DFT results

Formula & Symmetry & Functional & Formation energy [eV per atom] & expt. \\
\hline
Ca$_{3}$Co$_{8}$B$_{6}$ & Fmmm & r2SCAN & -0.3 & - \\
KPuS2 & R-3m & r²SCAN+rVV10 & -2.0 & - \\
Sc2HfCo3 & P-3m1 & r2SCAN & -0.4 & - \\
Cd(NH$_{3}$)$_{2}$I$_{2}$ & C2/m & r²SCAN+rVV10 & -0.5 & Cd(NH3)2I2 (phase not stated): formation enthalpy = -433 kJ/mol (single crystal) \\
BaU$_{2}$S$_{5}$ & P2$_{1}$/c & r2SCAN & -2.0 & - \\
Rb$_{4}$Au$_{2}$IBr & P2/m & r²SCAN+rVV10 & -1.0 & - \\
KPb$_{2}$SbCl$_{8}$ & P2/m & r²SCAN+rVV10 & -1.4 & - \\
Rb3SF & P4/mbm & r²SCAN+rVV10 & -1.9 & - \\
GdNi$_{4}$P$_{2}$ & P4$_{2}$/mnm & r2SCAN & -0.8 & - \\
Mg5Ag4Ga & P4/mmm & r2SCAN & -0.2 & - \\
AlCu$_2$MnSe$_4$ & #121 & r2SCAN & -0.7 & - \\
Pt$_{2}$AuZn & R-3m & r2SCAN & -0.3 & - \\
Sc$_{4}$Ag$_{3}$Ga$_{2}$ & C2/m & r2SCAN & -0.4 & - \\
Y$_{2}$TiIr$_{2}$ & C2/c & r2SCAN & -0.9 & - \\
CaYRh$_{4}$Ge$_{4}$ & P4/mmm & r2SCAN & -0.9 & - \\
Ti$_{12}$Sn$_{3}$Sb & Pmmm & r2SCAN & -0.4 & - \\
Mg$_{3}$Pt$_{2}$Ga & Fd-3m & r2SCAN & -0.8 & - \\
Y$_{7}$Co$_{2}$Se$_{2}$ & Imm2 & r2SCAN & -0.8 & - \\
Pt$_{2}$IrSe$_{6}$ & C2/m & r²SCAN+rVV10 & -0.4 & - \\
Rb3HClF & P21/m & r²SCAN+rVV10 & -1.8 & - \\
Cs$_{2}$MgNiBr$_{6}$ & R-3m & r²SCAN+U+rVV10 & -1.6 & - \\
Bi2SbTe & R-3m & r²SCAN+rVV10 & 0.0 & - \\
ordered TiTa$_{0.5}$Nb$_{1.5}$ & P-1 & r2SCAN & 0.0 & - \\
NaC3O3N3H3Cl & P63/mmc & r2SCAN & -0.9 & - \\
Gd$_{4}$SnSe$_{3}$ & I4/mmm & r²SCAN+rVV10 & -1.8 & - \\
CaY(BO$_{3}$)$_{2}$ & R-3 & r2SCAN & -2.9 & - \\
YNi3P2 & C2/m & r2SCAN & -0.9 & - \\
Ca2Pd3Au & R-3m & r2SCAN & -0.7 & - \\
CeGdH$_{2}$Br$_{4}$ & P-6m2 & r²SCAN+rVV10 & -1.7 & - \\
Sc2Ga5Al & Pbam & r2SCAN & -0.5 & - \\
MgTi3Se6 & P21/m & r²SCAN+rVV10 & -1.3 & - \\
MgGeWO$_{6}$ & P-31c & r2SCAN & -2.2 & - \\